According to r2SCAN + T-matrix and Boltzmann transport, a Zn_C center in diamond (carbon) (-2 charge state, 1 × 10²⁰ defects per cm³, excluding phonon scattering by free carriers) (remark: this method missed its lab check on dopants that give free carriers) has a mean phonon-defect scattering rate (4 THz) of 1.6 ns⁻¹, a mean phonon-defect scattering rate (6 THz) of 23 ns⁻¹, a mean phonon-defect scattering rate (8 THz) of 720 ns⁻¹, a mean phonon-defect scattering rate (12 THz) of 78 ns⁻¹, a mean phonon-defect scattering rate (16 THz) of 120 ns⁻¹ and a mean phonon-defect scattering rate (24 THz) of 110 ns⁻¹.

According to HSE06 (partly with r2SCAN force constants) + T-matrix and Boltzmann transport, zinc substituting for boron in zinc-blende boron monoarsenide (charge -1, no free-carrier scattering, 1e20 defects/cm³) (remark: the same calculation in r2SCAN missed its lab check on dopants that give free carriers) has a mean phonon-defect scattering rate (1.5 THz) of 0.33 ns⁻¹, a mean phonon-defect scattering rate (2 THz) of 1.4 ns⁻¹, a mean phonon-defect scattering rate (3 THz) of 40 ns⁻¹, a mean phonon-defect scattering rate (4 THz) of 110 ns⁻¹, a mean phonon-defect scattering rate (6 THz) of 64 ns⁻¹ and a mean phonon-defect scattering rate (8 THz) of 40 ns⁻¹.

According to PBEsol (partly with r2SCAN force constants) + T-matrix and Boltzmann transport, the Ga vacancy in indium gallium zinc oxide (R3m) (modeled as ordered, q = -3 defects at 1E20/cm³, no phonon scattering by electrons or holes) (remark: the same calculation in r2SCAN missed its lab check on dopants that give free carriers; the defect's scattering is probably a little low; the real, disordered material conducts heat much less well; a lower structure may have been missed; this charge state may not be the stable one) has a mean phonon-defect scattering rate (0.5 THz) of 0.13 ns⁻¹, a mean phonon-defect scattering rate (1 THz) of 2.1 ns⁻¹, a mean phonon-defect scattering rate (1.5 THz) of 13 ns⁻¹, a mean phonon-defect scattering rate (2 THz) of 100 ns⁻¹, a mean phonon-defect scattering rate (3 THz) of 70 ns⁻¹ and a mean phonon-defect scattering rate (4 THz) of 97 ns⁻¹.

According to PBEsol (partly with r2SCAN force constants) + T-matrix and Boltzmann transport, a P_O center in wurtzite zinc oxide (charge-neutral paramagnetic centers with 1 unpaired electron, N_def = 1×10^20 cm^-3) (remark: the same calculation in r2SCAN missed its lab check; leaves out scattering by the defect's spin or reorientation; the change in the bonds probably reaches beyond the atoms calculated; the longest shear waves are probably too slow; sensitive to a small gap between the defect's levels) has a mean phonon-defect scattering rate (0.5 THz) of 0.24 ns⁻¹ and a mean phonon-defect scattering rate (1 THz) of 3.2 ns⁻¹.

According to PBEsol (partly with r2SCAN force constants) + T-matrix and Boltzmann transport, a Cu_C center in 4H-silicon carbide (4H polytype, C k site, charge state +3, Cu relaxed off-site, free-carrier scattering neglected, defect concentration 1×10²⁰ cm⁻³) (remark: the same calculation in r2SCAN missed its lab check on dopants that give free carriers; the defect's scattering is probably a little low; from a small supercell, whose images affect the defect strongly) has a mean phonon-defect scattering rate (2 THz) of 2.5 ns⁻¹, a mean phonon-defect scattering rate (3 THz) of 480 ns⁻¹, a mean phonon-defect scattering rate (4 THz) of 150 ns⁻¹, a mean phonon-defect scattering rate (6 THz) of 60 ns⁻¹, a mean phonon-defect scattering rate (8 THz) of 150 ns⁻¹ and a mean phonon-defect scattering rate (12 THz) of 170 ns⁻¹.

According to r2SCAN + T-matrix and Boltzmann transport, F on O's site in monoclinic HfO2 (P21/c) (threefold O site, charge +1, no free-carrier scattering, 1e20 defects/cm³) (remark: this method missed its lab check on dopants that give free carriers; the defect's scattering is probably a little low; the host's anharmonic force constants fit less well than usual) has a mean phonon-defect scattering rate (1.5 THz) of 0.36 ns⁻¹, a mean phonon-defect scattering rate (2 THz) of 1.2 ns⁻¹, a mean phonon-defect scattering rate (3 THz) of 7.6 ns⁻¹, a mean phonon-defect scattering rate (4 THz) of 19 ns⁻¹, a mean phonon-defect scattering rate (6 THz) of 34 ns⁻¹ and a mean phonon-defect scattering rate (8 THz) of 52 ns⁻¹.

According to r2SCAN + T-matrix and Boltzmann transport, a Si_i center in zinc blende aluminum arsenide (F-43m) (+2 charge state, 1 × 10²⁰ defects per cm³, excluding phonon scattering by free carriers) (remark: this method missed its lab check on dopants that give free carriers; the defect's scattering is probably a little low) has a mean phonon-defect scattering rate (0.5 THz) of 0.052 ns⁻¹, a mean phonon-defect scattering rate (1 THz) of 1.9 ns⁻¹, a mean phonon-defect scattering rate (1.5 THz) of 160 ns⁻¹, a mean phonon-defect scattering rate (2 THz) of 89 ns⁻¹, a mean phonon-defect scattering rate (3 THz) of 89 ns⁻¹ and a mean phonon-defect scattering rate (4 THz) of 93 ns⁻¹.

According to r2SCAN + T-matrix and Boltzmann transport, a Zn_i center in cubic gallium arsenide (+2 charge state, 1 × 10²⁰ defects per cm³, excluding phonon scattering by free carriers) (remark: this method missed its lab check on dopants that give free carriers; the defect's scattering is probably a little low) has a mean phonon-defect scattering rate (0.5 THz) of 0.024 ns⁻¹, a mean phonon-defect scattering rate (1 THz) of 0.79 ns⁻¹, a mean phonon-defect scattering rate (1.5 THz) of 23 ns⁻¹, a mean phonon-defect scattering rate (2 THz) of 83 ns⁻¹, a mean phonon-defect scattering rate (3 THz) of 38 ns⁻¹ and a mean phonon-defect scattering rate (4 THz) of 47 ns⁻¹.

At the HSE06 (partly with r2SCAN force constants) + T-matrix and Boltzmann transport level, Ta on Ga's site in zinc-blende GaP (F-43m) (neutral, 2 unpaired electrons, 1e20 defects/cm³) (remark: the same calculation in r2SCAN missed its lab check; leaves out scattering by the defect's spin or reorientation; from a small supercell, whose images affect the defect strongly) shows a mean phonon-defect scattering rate (0.5 THz) of 0.032 ns⁻¹, a mean phonon-defect scattering rate (1 THz) of 0.66 ns⁻¹, a mean phonon-defect scattering rate (1.5 THz) of 5.9 ns⁻¹, a mean phonon-defect scattering rate (2 THz) of 78 ns⁻¹ and a mean phonon-defect scattering rate (3 THz) of 67 ns⁻¹.

According to HSE06 (partly with r2SCAN force constants) + T-matrix and Boltzmann transport, a Br_N center in wurtzite gallium nitride (+2 charge state, 1 × 10²⁰ defects per cm³, excluding phonon scattering by free carriers) (remark: the same calculation in r2SCAN missed its lab check on dopants that give free carriers; the defect's scattering is probably a little low) has a mean phonon-defect scattering rate (1 THz) of 0.10 ns⁻¹, a mean phonon-defect scattering rate (1.5 THz) of 0.68 ns⁻¹, a mean phonon-defect scattering rate (2 THz) of 3.5 ns⁻¹, a mean phonon-defect scattering rate (3 THz) of 140 ns⁻¹, a mean phonon-defect scattering rate (4 THz) of 79 ns⁻¹ and a mean phonon-defect scattering rate (6 THz) of 93 ns⁻¹.

According to HSE06 (partly with r2SCAN force constants) + T-matrix and Boltzmann transport, the O vacancy in rutile germanium dioxide (P4_2/mnm) (+2 charge state, 1 × 10²⁰ defects per cm³, excluding phonon scattering by free carriers) (remark: the same calculation in r2SCAN missed its lab check on dopants that give free carriers; the defect's scattering is probably a little low; a lower structure may have been missed; this charge state may not be the stable one) has a mean phonon-defect scattering rate (1.5 THz) of 0.56 ns⁻¹, a mean phonon-defect scattering rate (2 THz) of 2.0 ns⁻¹, a mean phonon-defect scattering rate (3 THz) of 13 ns⁻¹, a mean phonon-defect scattering rate (4 THz) of 77 ns⁻¹, a mean phonon-defect scattering rate (6 THz) of 49 ns⁻¹ and a mean phonon-defect scattering rate (8 THz) of 95 ns⁻¹.

At the PBEsol (partly with r2SCAN force constants) + T-matrix and Boltzmann transport level, a Si_Sb center in zinc blende gallium antimonide (-1 charge state, 1 × 10²⁰ defects per cm³, excluding phonon scattering by free carriers) (remark: the same calculation in r2SCAN missed its lab check on dopants that give free carriers; the defect's scattering is probably a little low; the host's gap nearly or wholly closes in this functional) shows a mean phonon-defect scattering rate (0.5 THz) of 0.043 ns⁻¹, a mean phonon-defect scattering rate (1 THz) of 0.96 ns⁻¹, a mean phonon-defect scattering rate (1.5 THz) of 11 ns⁻¹, a mean phonon-defect scattering rate (2 THz) of 37 ns⁻¹ and a mean phonon-defect scattering rate (3 THz) of 17 ns⁻¹.

According to HSE06 (partly with r2SCAN force constants) + T-matrix and Boltzmann transport, a Zr_Ge center in zinc blende Ge0.5Si0.5 (ordered host, charge-neutral defect with zirconium relaxed off-center, defect density 1E20/cm³) (remark: the same calculation in r2SCAN missed its lab check; from a small supercell, whose images affect the defect strongly; the real, disordered material conducts heat much less well) has a mean phonon-defect scattering rate (0.5 THz) of 0.043 ns⁻¹, a mean phonon-defect scattering rate (1 THz) of 0.76 ns⁻¹, a mean phonon-defect scattering rate (1.5 THz) of 5.0 ns⁻¹, a mean phonon-defect scattering rate (2 THz) of 33 ns⁻¹, a mean phonon-defect scattering rate (3 THz) of 120 ns⁻¹ and a mean phonon-defect scattering rate (4 THz) of 79 ns⁻¹.

According to r2SCAN + T-matrix and Boltzmann transport, Hf on Mg's site in MgO (Fm-3m) (charge +2, no free-carrier scattering, 1e20 defects/cm³) (remark: this method missed its lab check on dopants that give free carriers; the defect's scattering is probably a little low) has a mean phonon-defect scattering rate (2 THz) of 5.2 ns⁻¹, a mean phonon-defect scattering rate (3 THz) of 67 ns⁻¹, a mean phonon-defect scattering rate (4 THz) of 470 ns⁻¹, a mean phonon-defect scattering rate (6 THz) of 110 ns⁻¹, a mean phonon-defect scattering rate (8 THz) of 93 ns⁻¹ and a mean phonon-defect scattering rate (12 THz) of 190 ns⁻¹.

According to HSE06 (partly with r2SCAN force constants) + T-matrix and Boltzmann transport, As on N's site in wurtzite AlN (P63mc) (neutral, 1e20 defects/cm³) (remark: the same calculation in r2SCAN missed its lab check) has a mean phonon-defect scattering rate (2 THz) of 1.6 ns⁻¹, a mean phonon-defect scattering rate (3 THz) of 23 ns⁻¹, a mean phonon-defect scattering rate (4 THz) of 390 ns⁻¹, a mean phonon-defect scattering rate (6 THz) of 97 ns⁻¹, a mean phonon-defect scattering rate (8 THz) of 110 ns⁻¹ and a mean phonon-defect scattering rate (12 THz) of 120 ns⁻¹.

According to r2SCAN + T-matrix and Boltzmann transport, a H_P center in zinc blende aluminum phosphide (F-43m) (zero net charge, vacancy-interstitial-type complex with hydrogen off-center, concentration 1x10^20 cm^-3) (remark: this method missed its lab check) has a mean phonon-defect scattering rate (1 THz) of 0.65 ns⁻¹, a mean phonon-defect scattering rate (1.5 THz) of 4.8 ns⁻¹, a mean phonon-defect scattering rate (2 THz) of 34 ns⁻¹, a mean phonon-defect scattering rate (3 THz) of 100 ns⁻¹, a mean phonon-defect scattering rate (4 THz) of 91 ns⁻¹ and a mean phonon-defect scattering rate (6 THz) of 100 ns⁻¹.